First-principles data

Ag on Hf's site in HfSiO4 (I41/amd) was studied in r2SCAN with HSE06 band edges, where its 0–0 transition energy for hole capture starting from charge state -3 equals 4.03 eV, its lattice reorganization energy λ (h⁺ capture, initial q = -3) equals 0.88 eV, its ⟨ħω⟩ (h⁺ capture, initial q = -3) equals 82 meV, its lower bound on the Huang–Rhys factor S for hole capture in charge state -3 equals 10.8, its classical energy barrier for hole capture by multiphonon emission at charge -3 equals 2.80 eV and its full width at half maximum of the emission band at 300 K for hole capture at charge -3 equals 0.66 eV.
A C atom (in C4F4; bonded to 2 C, and to Hf of the surface) of reacted hexafluorobutadiene (split into C4F4 (on Hf and O) and 2 × F (on Hf)) on bare monoclinic HfO2(001) (coverage 0.95 per nm²) was studied in r2SCAN+rVV10 (remark: the surface is metastable, as it has a lower form; other products may be lower), where its shortest C–C bond equals 1.34 Å, its longest C–C bond length equals 1.49 Å, its distance from adsorbate C to the bonded surface Hf atom equals 2.34 Å and its z coordinate relative to the highest non-hydrogen atom of the slab without adsorbate equals 0.7 Å.
Within r2SCAN, Al_Cd at the Cd core of the 30° Shockley partial dislocation in CdTe (F-43m) (Burgers vector 1/6⟨112⟩, line along ⟨110⟩, glide plane (111), core structure: glide set, unreconstructed, one defect per 18.5 Å of line) (remark: this method missed its lab check in Si; only the best place tried, as it's hardly bound or is repelled; includes the potential of a charged line, which depends on the cell) is found to have a binding energy to the dislocation in charge state +1 (positive = attractive) of -0.15 eV.
A Cr atom occupying a B lattice site (CrB) in zincblende AsB (q = +1, 2 unpaired spins) was studied in PBEsol (partly with r2SCAN force constants) + T-matrix (remark: not checked against measurements; leaves out scattering by the defect's spin or reorientation; from a small supercell, whose images affect the defect strongly), where its lowest-lying phonon scattering resonance frequency, phase-shift derived, sharp or broad equals 2.8 THz.
Within optB88-vdW//rev-vdW-DF2, atomic I adsorbed on Si-terminated MnP-type RhSi(011) (axes b < a < c) precovered with 8.2 I per nm² (1.58 nm² cell) (remark: the same calculation in rev-vdW-DF2 missed its lab check on clean surfaces; the layer rearranges into a higher form than its reference, and a lower one may exist) is found to have an E_ads (negative if bound) of -1.18 eV and a change in adsorption energy relative to the clean surface (positive = weaker binding) of 1.36 eV.
a 5-atom In cluster on β-Si3N4(10-10) with 4.5 NH2 and 4.5 NH per nm² (lowest form found, unreacted with the surface) was studied in r2SCAN+rVV10 (remark: this method missed its lab check), where its E_b/n relative to isolated adatoms (positive = attractive) equals 0.89 eV, its cluster binding energy per atom with respect to atoms in vacuum (> 0 if bound) equals 1.77 eV and its dissociation energy into adsorbed 3-atom and 2-atom clusters equals 1.61 eV.
Within HSE06 (relaxed in HSE06), fluorine interstitial defect in amorphous In-Ga-Zn oxide of metal composition In:Ga:Zn = 1:2:1 (Fermi level at the conduction band edge, relative to ½F₂) (remark: a learned potential made the glass; not checked against measurements) is found to have a site-to-site variation (standard deviation) of ΔH_f for the defect with charge -1 of 0.25 eV.
Within PBEsol, Coᵢ migration in hexagonal GeO₂ (path: the lowest for long-range travel along one line, charge +2) (remark: a rival form or path lies close; the supercell may bias an open shell's anisotropy; not checked against measurements) is found to have a lowest eigenvalue of the saddle-point elastic dipole tensor relative to the orientation-averaged ground state (positive for lattice expansion) of -3.2 eV, a second-largest eigenvalue of the migration dipole tensor P_sad − ⟨P_gs⟩, ground state averaged over its orientations, positive sign for dilation of -2.7 eV and a max. principal value of the migration dipole tensor, transition state minus orientational average of the ground state (> 0 for expansion) of 2.9 eV.